Calculated properties

- Al₂Pt in Fm-3m, unsupported (100) film with a thickness of 3.15 nm, made, 21 atomic layers, both faces Al-terminated, 300 K, current along [001]: PBEsol + non-self-consistent spin-orbit coupling on rescaled r2SCAN geometries (remark: not checked against measurements) ballistic conductance per unit width at E − E_F = -0.2 eV 30.6 G₀/nm, ballistic conductance per unit width at E − E_F = -0.1 eV 28.8 G₀/nm, ballistic conductance per unit width at E − E_F = +0.1 eV 27.6 G₀/nm, ballistic conductance per unit width at E − E_F = +0.2 eV 28.6 G₀/nm